First-principles data

TiN(001)/monoclinic HfO2(010)/TiN(001) capacitor with excess oxygen (3.7 atoms/nm²), mean line of the regular N atoms inside the electrode in a stack / PBEsol on r²SCAN geometries (remark: one small model of the interface) / standard deviation over atoms of the initial-state N 1s shift 0.01 eV
SiO2/Al0.25Ga0.75N stack with interfaces on the polar Al0.25Ga0.75N faces, mean line of the regular N atoms inside the Al0.25Ga0.75N in a stack / PBEsol on HSE06 geometries (remark: one small model of the interface) / standard deviation over atoms of the initial-state N 1s shift 0.16 eV
a-Al2O3 between two TaN(001) contacts (4.8 extra O/nm²), mean line of the regular N atoms inside the electrode in a stack / PBEsol on r²SCAN geometries (remark: one small model of the interface; the stack has a lower, rebuilt form) / standard deviation over atoms of the initial-state N 1s shift 0.10 eV